| compound | space group | theory | result |
|---|---|---|---|
| Ti6VIr5 | Cmmm | r²SCAN | mean Bader basin volume (Ti) 9.2 Å³; mean Bader basin volume (V) 13.1 Å³; mean Bader basin volume (Ir) 21.7 Å³ |
| PdTi5S10 | P-1 | r²SCAN | electrons per atom (filled shells, Pd 4d) 8.9; band centre from the Fermi level (filled shells, Pd 4d) -3.00 eV; electrons per atom (filled shells, Ti 3d) 2.7; band centre from the Fermi level (filled shells, Ti 3d) -3.47 eV; electrons per atom (filled shells, S 3p) 4.6; band centre from the Fermi level (filled shells, S 3p) -3.58 eV |
| YZn3Al | I4mm | r²SCAN | wavelength (dip in reflectance) 690 nm; reflectance (dip in reflectance) 47 % |
| Cd2(PO4)F | C2/c | r²SCAN | volume 13 Å³/atom |
| ZrTaZn6 | P4/mmm | r²SCAN | mean interband ε2 from 800 to 2500 nm 23 |
| Cs3La3CeS8 | R-3m | HSE | calculated least direct gap 2.59 eV; calculated band gap with spin-orbit coupling 2.45 eV |
| CsK3S2 | P-4m2 | r2SCAN+rVV10 | distance to the next valence band 0.11 eV |
| TlPb2PuBr8 | P2/m | r2SCAN+U | field gradient Vzz (Tl) 3.92 ×10²¹ V/m²; field gradient's asymmetry (Tl) 0.77; field gradient Vzz (Pb) -8.65 ×10²¹ V/m²; field gradient's asymmetry (Pb) 0.48 |